Simulation summary

When orthorhombic Sc2CrTeO8 (Cmmm) is calculated with r2SCAN shifted to the HSE06 gap, the static refractive index n(0) is 2.12, the ε∞ is 4.50, the real refractive index (589 nm) is 2.22, the zero-frequency electronic birefringence Δn(0) is 0.337, the refractive-index anisotropy at 589 nm is 0.455 and the absorption threshold for vertical transitions at α = 1 μm⁻¹ is 2.44 eV.